First-principles data

With HSE06 (partly with r²SCAN force constants) + T-matrix and Boltzmann transport, we obtain for La on In's site in bixbyite In2O3 (Ia-3) (C2-symmetric In site, charge +2, no free-carrier scattering, 1e20 defects/cm³) (remark: the same calculation in r2SCAN missed its lab check on dopants that give free carriers; the defect's scattering is probably a little low) a mean phonon relaxation rate due to defect scattering at 0.5 THz of 0.37 ns⁻¹, a mean phonon relaxation rate due to defect scattering at 1 THz of 8.2 ns⁻¹, a mean phonon relaxation rate due to defect scattering at 1.5 THz of 75 ns⁻¹, a mean phonon relaxation rate due to defect scattering at 2 THz of 130 ns⁻¹, a mean phonon relaxation rate due to defect scattering at 3 THz of 130 ns⁻¹ and a mean phonon relaxation rate due to defect scattering at 4 THz of 100 ns⁻¹.
With PBEsol (partly with r²SCAN force constants) + T-matrix and Boltzmann transport, we obtain for Pt at the Zn position in B4 ZnO (q = 0, 2 unpaired spins, Pt displaced off-site, N$_{d}$ = 1×10²⁰ cm⁻³) (remark: the same calculation in r2SCAN missed its lab check; leaves out scattering by the defect's spin or reorientation; sensitive to a small gap between the defect's levels) a mean phonon relaxation rate due to defect scattering at 1.5 THz of 22 ns⁻¹, a mean phonon relaxation rate due to defect scattering at 2 THz of 56 ns⁻¹, a mean phonon relaxation rate due to defect scattering at 3 THz of 57 ns⁻¹ and a mean phonon relaxation rate due to defect scattering at 4 THz of 50 ns⁻¹.
Calculations on W at the Ga position in β-Ga$_{2}$O$_{3}$ (six-fold coordinated Ga site, charge +2, 1 unpaired spin, without free-carrier scattering, 1e20 cm⁻³) with HSE06 (partly with r²SCAN force constants) + T-matrix and Boltzmann transport (remark: the same calculation in r2SCAN missed its lab check on dopants that give free carriers; the defect's scattering is probably a little low; leaves out scattering by the defect's spin or reorientation) yield a mean phonon relaxation rate due to defect scattering at 1.5 THz of 4.3 ns⁻¹, a mean phonon relaxation rate due to defect scattering at 2 THz of 35 ns⁻¹, a mean phonon relaxation rate due to defect scattering at 3 THz of 120 ns⁻¹, a mean phonon relaxation rate due to defect scattering at 4 THz of 94 ns⁻¹ and a mean phonon relaxation rate due to defect scattering at 6 THz of 78 ns⁻¹.
Calculations on Re on Mg's site in MgO (Fm-3m) (charge -1, no free-carrier scattering, 1e20 defects/cm³) with r²SCAN + T-matrix and Boltzmann transport (remark: this method missed its lab check on dopants that give free carriers; the defect's scattering is probably a little low) yield a mean phonon relaxation rate due to defect scattering at 2 THz of 7.1 ns⁻¹, a mean phonon relaxation rate due to defect scattering at 3 THz of 69 ns⁻¹, a mean phonon relaxation rate due to defect scattering at 4 THz of 420 ns⁻¹, a mean phonon relaxation rate due to defect scattering at 6 THz of 220 ns⁻¹, a mean phonon relaxation rate due to defect scattering at 8 THz of 120 ns⁻¹ and a mean phonon relaxation rate due to defect scattering at 12 THz of 140 ns⁻¹.